Calculated properties

| Formula | Symmetry | Theory | Remark | Result |
|---|---|---|---|---|
| LiCoGa2 | Fm-3m | r²SCAN+rVV10 | - | α_sol (flat surface) 39 %; T_vis (daylight, 10 nm thick film) 29 %; −ε′/ε″ (633 nm) 0.03; reflectance R at λ = 633 nm 49 %; redness minus yellowness (a* − b*) -12 |
| ErInO3 | R3c | r2SCAN | 4f moments left out | net spin moment 0.00 μB per atom |